Computed values

crystal	case	method	remark	result
the aqueous equilibrium [Zn(H2O)6]²⁺ + C3H3N2⁻ ⇌ [Zn(C3H4N2)(OH)(H2O)3]⁺ + 2 H2O	ligand, in any protonation state: pyrazole	PBE0-D3(BJ)/SMD//B3LYP-D4 with 12 explicit outer waters	the same calculation in ωB97M-V/SMD missed its lab check; the method's mean absolute error on like measurements is 2.2 log units	lg K for complex formation at 25 °C 10.2
aqueous-phase complex formation equilibrium [In(H2O)6]³⁺ + H3SiO4⁻ ⇄ [In(H3SiO4)(H2O)5]²⁺ + H2O	ligand, in any protonation state: silicate	PBE0-D3(BJ)/SMD//B3LYP-D4 with no outer waters	the same calculation in ωB97M-V/SMD missed its lab check; the method's mean absolute error on like measurements is 8.8 log units	lg K for complex formation at 25 °C 18.0
reaction [Fe(H2O)6]³⁺ + S2O3²⁻ ⇌ [Fe(S2O3)(H2O)5]⁺ + H2O in aqueous solution	ligand, in any protonation state: thiosulfate	r²SCAN-D4/SMD//B3LYP-D4 with 12 explicit outer waters	the same calculation in ωB97M-V/SMD missed its lab check; the method's mean absolute error on like measurements is 1.9 log units	lg K for complex formation at 25 °C 6.5
complexation reaction [PbCl(H2O)3]⁺ + Cl⁻ → [PbCl2(H2O)] + 2 H2O in water	-	PBE0-D3(BJ)/SMD//B3LYP-D4 with 12 explicit outer waters	the same calculation in ωB97M-V/SMD missed its lab check; the method's mean absolute error on like measurements is 2.2 log units	lg K for complex formation at 25 °C -0.6
complexation equilibrium [Cu(H2O)4]⁺ + C6H4N3⁻ ⇄ [Cu(C6H4N3)(H2O)] + 3 H2O in water	ligand, in any protonation state: benzotriazole	ωB97M-V/SMD//B3LYP-D4 with 12 explicit outer waters	this method missed its lab check; the method's mean absolute error on like measurements is 1.8 log units	lg K for complex formation at 25 °C 7.1; standard Gibbs free energy of reaction at 25 °C -40.7 kJ/mol
aqueous equilibrium [Ce(H2O)8]³⁺ + C6H5O7³⁻ ⇌ [Ce(C6H5O7)(H2O)6] + 2 H2O	ligand, in any protonation state: citrate	LC-ωPBE-D3(BJ)/SMD//B3LYP-D4 with no outer waters	the same calculation in ωB97M-V/SMD missed its lab check; the method's mean absolute error on like measurements is 8.8 log units	lg K for complex formation at 25 °C 19.8
reaction [SnCl3(H2O)3]⁺ + Cl⁻ ⇌ [SnCl4(H2O)2] + H2O in aqueous solution	-	r²SCAN-D4/SMD//B3LYP-D4 with no outer waters	the same calculation in ωB97M-V/SMD missed its lab check; the method's mean absolute error on like measurements is 8.8 log units	lg K for complex formation at 25 °C 13.7
aqueous-phase ligand substitution step [Pt(NH3)(H2O)3]²⁺ + NH3 ⇄ [Pt(NH3)2(H2O)2]²⁺ + H2O	-	DLPNO-CCSD(T)/CBS//B3LYP-D4 plus ωB97M-V/SMD solvation with no outer waters	the same calculation in ωB97M-V/SMD missed its lab check; the method's mean absolute error on like measurements is 9.5 log units	lg K for complex formation at 25 °C 16.4